Li2TeF6 in P312 by HSE06 -> energy measured from that of the P-31m ordering with an unlike-pair fraction of 67% 57.90 meV atom⁻¹
HfZr2Se6 in P-31m, ordered P-31m structure with 33% unlike-atom pairs by r2SCAN+D3(BJ) -> energy measured from that of the P-31m ordering with an unlike-pair fraction of 67% 0.036 meV atom⁻¹
Li2WF6 in P312 by r2SCAN -> energy measured from that of the P-31m ordering with an unlike-pair fraction of 67% 40.86 meV atom⁻¹
Hf2NbTe6 in P-31m, ordered P-31m structure with 33% unlike-atom pairs by LDA (remark: doubtful: it includes the strain energy of another functional's geometry) -> energy measured from that of the P-31m ordering with an unlike-pair fraction of 67% -1.127 meV atom⁻¹
Pd2AuTe6 in P-31m, P-31m order with 33% unlike pairs by HSE06 (remark: doubtful: it includes the strain energy of another functional's geometry) -> energy measured from that of the P-31m ordering with an unlike-pair fraction of 67% 7.290 meV atom⁻¹
TiSn2O6 in P-31m, P-31m order with 33% unlike pairs by MN15 (remark: doubtful: it includes the strain energy of another functional's geometry) -> energy measured from that of the P-31m ordering with an unlike-pair fraction of 67% -72.51 meV atom⁻¹
ZrSn2S6 in P-31c by HSE06+D3 -> energy measured from that of the P-31m ordering with an unlike-pair fraction of 67% -0.489 meV atom⁻¹
Pt2PdSe6 in P-31m, P-31m order with 33% unlike pairs by OFR2 (remark: doubtful: it includes the strain energy of another functional's geometry) -> energy measured from that of the P-31m ordering with an unlike-pair fraction of 67% 3.164 meV atom⁻¹